With perturbation theory (r²SCAN), we obtain for alpha-KNO3 (Pnma) (temperature: 300, bands: hse06, carriers: holes, doping: 19) an ε_inf specified in the AMSET settings of 2.1.

With LDA, we obtain for the (0001) facet of Co2 Ga3 (P-3m1, trigonal) (nonmagnetic calculation) an E_surf of 1.74 J/m2.

Calculations on the (201) facet of K1 Nb2 O6 Sr1 (P4/mmm, tetragonal) with r2SCAN yield an E_surf of 1.21 J/m2.

With r²SCAN+U, we obtain for CaCrTeO6 (Cc) an enthalpy of formation of -2.08 eV per atom.

Calculations on Ba4 Hf3 O10 (I4/mmm, tetragonal) (temperature: 300) with HSE06 yield a lattice thermal cond. κ_latt ∥ c (T = 300 K, HSE06, Boltzmann eq.) of 2.44 W/m-K.

When Ca2GeO4 (cunyite, Pnma) is measured, the thermal conductivity is 0.03 W/(cm K) (298 K, Cr4+-doped laser crystal). With r2SCAN, we obtain for Ca2GeO4 (Pnma) a lattice thermal conductivity κa at 300 K from r2SCAN BTE calculations of 5.09 W/m-K, a lattice thermal conductivity along the b axis at 300 K (BTE, r2SCAN) of 7.96 W/m-K, a c-axis κ_lat at 300 K from first-principles Boltzmann transport (r²SCAN) of 8.07 W/m-K, a phonon mean free path at which the normalized cumulative κL reaches 0.5 (BTE with r2SCAN, T = 300 K) of 48.1 nm, a lattice contribution to the thermal conductivity at 300 K (directional average, single isotope per element, r2SCAN + BTE) of 7.17 W/m-K and a r2SCAN BTE 4ph share of heat-carrying phonon scattering at T = 300 K of 3.3 %.

Calculations on Ge1 In2 Te1 (I-42d, tetragonal) with r²SCAN+rVV10 yield a V/N of 32.2 Å^3/atom.

Calculations on β-Ge3N4 (P6_3/m, hexagonal) (temperature: 300) with Boltzmann equation in PET-MAD, on a structure that the potential relaxed and DFT didn't yield an off-diagonal share of the lattice thermal conductivity at 300 K in an MLIP-based BTE calculation of 0.39 %, a proportion of heat-carrying phonon scattering due to 4-phonon interactions at 300 K (Peierls-Boltzmann equation, machine-learning force field) of 5.2 %, a mean free path above which phonons carry half of the heat at 300 K (Boltzmann transport, machine-learned potential) of 80.5 nm, a phonon thermal conductivity along a at 300 K from the BTE with MLIP force constants of 34.55 W/m-K, a MLIP-based phonon thermal conductivity in the b direction at 300 K from Boltzmann transport theory of 34.55 W/m-K and a phonon thermal conductivity along the c axis at 300 K from the BTE with an ML potential of 97.90 W/m-K.

Calculations on Ge3 Nb2 Zr3 (P6_3/mcm, hexagonal) with r2SCAN yield a shear modulus G of 73 GPa and a Young's modulus of 188 GPa.

With r²SCAN+U, we obtain for glaserite-type Na3Fe(PO4)2 (remark: without scattering by spins) an a-axis lattice thermal conductivity κ_lat at 300 K (r2SCAN+U, phonon BTE) of 2.02 W/m-K, a b-axis κL at 300 K from the phonon BTE with r2SCAN+U of 1.89 W/m-K, a r²SCAN+U Boltzmann transport lattice thermal conductivity κ_lat along [001] at 300 K of 1.62 W/m-K, a r2SCAN+U Boltzmann-transport lattice thermal conductivity κl along the highest-κ direction at 300 K of 2.13 W/m-K and a κl,avg (300 K, isotopically pure, BTE, r²SCAN+U) of 1.85 W/m-K.

Calculations on S2 Sb2 Te1 (R3m, rhombohedral) with r²SCAN+rVV10 yield an εs of 217.5.

With r²SCAN+rVV10, we obtain for Hf5Bi4 (I4/m) a calculated density of 12.38 g/cm3, an energy relative to the most stable decomposition products of 37 meV atom⁻¹, a cohesive energy of 5.08 eV per atom and a density of states at the Fermi energy of 0.76 per eV per atom.

With DD-RSH-CAM with spin-orbit coupling, we obtain for Mg2 S4 Se1 Zn3 (Cmc2_1, orthorhombic) a calculated Eg^dir − Eg (DD-RSH-CAM) of 0.00 eV.

With HSE06, we obtain for Ac2 Be2 O5 (C2/c, monoclinic) a calculated direct band gap of 5.88 eV, a calculated band gap in the presence of spin-orbit coupling of 5.85 eV, a calculated density of 8.38 g/cm3 and an energy relative to the most stable decomposition products of 8 meV atom⁻¹.

With r2SCAN, we obtain for Ba4 Ga5 Zn3 (P-6m2, hexagonal) a spectral reflectance at 633 nm of 55 %, a reflectance contrast between polarisations at 633 nm of 33 points and an a* − b* of 11.1.

With harmonic phonons (r²SCAN+U, with PBEsol+U's Born charges), we obtain for Sr2V3O9 (Cc) a lowest q = 0 optical phonon wavenumber at the r2SCAN+U level (negative for an unstable mode) of 36 cm⁻¹, a r2SCAN+U maximum zone-center phonon frequency without the nonanalytic correction of 974 cm⁻¹, a min ωph(q) over cell-doubling q (r2SCAN+U, < 0 if imaginary) of 14 cm⁻¹, a r2SCAN+U most negative phonon frequency (0 if no imaginary modes) of 0 cm⁻¹, a maximum phonon frequency (r2SCAN+U) of 979 cm⁻¹ and a centroid of the r2SCAN+U phonon DOS of 375 cm⁻¹.